Formula; Symmetry; Theory; Modulus of rigidity (Hill average) [GPa]; E_VRH [GPa]; Elastic modulus C11 [GPa]; Elastic modulus C12 [GPa]; Elastic modulus C13 [GPa]; Elastic modulus C33 [GPa]
Nb4GaSi; I422; MACE-MPA-0 (machine-learned potential); 94.82; 249.0; 325.8; 183.5; 173.0; 293.6